Computed values

Formula, Symmetry, Case, Theory, Remark, Highest optical phonon frequency at Γ [cm^-1]
Hf3MgAs4, "Pm-3m, no. 221", -, vdW-DF3-opt1, without LO-TO splitting, 257
TaRb2CsSe4, "I-42m, no. 121", on the lattice of CsRb2TaPo4, r2SCAN, without LO-TO splitting, 262
Co3Si, "P63/mmc, no. 194", +1.2% uniaxial strain along [0001], GFN1-xTB (tight binding), without LO-TO splitting, 383
CdCu2GeS2Se2, "Fmm2, no. 42", -, PET-MAD-S 1.6 (machine-learned potential), without LO-TO splitting, 321
CoRhW2, "I4/mmm, no. 139", -, PBEsol, without LO-TO splitting, 257
Ga2ZnGeO6, "P-3m1, no. 164", -, PET-MAD-S 1.6+D3(BJ) (machine-learned potential), without LO-TO splitting, 792
Be3ZnSeTe3, Pm, +1% biaxial strain in the (100) plane, PET-OMAD-S (machine-learned potential), without LO-TO splitting, 513
Cd2Cs2F4BrCl, "I4mm, no. 107", on the lattice of Rb2Cd2F4BrCl, r2SCAN, without LO-TO splitting, 450
rock-salt hafnium(IV) carbide, -, +3% biaxial strain in the (111) plane, SG4, without LO-TO splitting, 425
HgCd2S2Te, "Imm2, no. 44", +1.5% biaxial strain in the (010) plane, Stillinger-Weber (force field), without LO-TO splitting, 356
V3Mo2, R-3m, -2.25% uniaxial strain along [0001], r2SCAN, without LO-TO splitting, 276
OsNaCsO4, "I-4, no. 82", -, PBEsol, without LO-TO splitting, 888
Ga2MgSr, "R3m, no. 160", -, PBEsol, without LO-TO splitting, 213
Al4PSb3, "P3m1, no. 156", -, r2SCAN, without LO-TO splitting, 419
HfPtSi, Imm2, -, PBEsol, without LO-TO splitting, 403
FeCo, Amm2, -, r2SCAN, doubtful: it relaxed to a cell whose proportions differ from the given one's by over 8%; without LO-TO splitting, 306